First-principles data

Crystal & Case & Functional & Remark & Wiberg bond order between the central Ge and the leaving O & Intrinsic atomic orbital partial charge on the central germanium atom [e] & q_IAO(leaving O) [e] \\
\hline
sixth transition state in the aqueous cleavage of the Ge-O bond of Ge(OH)3-OGe(OH)3 (a cluster model of GeO2) by oxalic acid & 3 further explicit waters, etchant at 1 mol/L, associative path; at this point: Ge-O breaks & ωB97M-V/SMD//B3LYP-D4 & the vibrations don't confirm a saddle & 0.04 & 1.74 & -0.87 \\
fourth intermediate in the aqueous cleavage of the Ge-O bond of Ge(OGeH3)2(OH)-OGeH3 (a cluster model of GeO2) by acid hydrolysis with H3O⁺ & 3 further explicit waters, etchant at 1 mol/L, associative path; at this point: adduct & ωB97M-V/SMD//B3LYP-D4 & - & 0.28 & 1.72 & -0.78 \\